Calculated properties

Calculations on the Lu3Ru4Ge13(211) surface (Pm-3n, No. 223) with DFT-r2SCAN yield a surface energy per unit area of 1.26 J/m2.

Calculations on Be2Si2As3P (C2) with DFT-r2SCAN yield a mean atomic volume of 18.4 A^3/atom.

With DFT-r2SCAN, we obtain for Hf3BN2 (Immm, No. 71) an equilibrium crystal shape (ECS) elongation of 1.01, a particle flatness (Wulff model) of 1.01, a Wulff-averaged surface energy of 1.67 J/m2, a formation energy ΔEf for a 5 nm crystallite of -1.379 eV per atom and an equilibrium crystal shape (ECS) sphericity Ψ of 0.81.

Calculations on CaMgAl2Si2N6 (Pc, No. 7) with DFT-r2SCAN yield a B0 of 187 GPa.